DFT results

formula	space group	case	functional	computed smallest direct gap [eV]
Rb4AgH5	R-3m	on the lattice of Rb4KH5	evGW@r²SCAN	3.636
orthorhombic AgHS	Aem2	-	LC-ωPBE	8.619
NaAg2Cl3	Immm	-	SCAN0	4.496
monoclinic TiZr2HfO8	Pm	ε_biax = +3% in the (001) plane, all other strains zero	SCAN	3.814